Computed values

(001)-oriented orthorhombic KSmF4 surface (Pnma), 7.7 Å film by r²SCAN+SOC => maximum local spin moment 4.773 μ_B, maximum on-site orbital magnetic moment (absolute value) 0.605 μ_B
triclinic W3FeS4 (P-1) by HSE06 => maximum local spin moment 3.510 μ_B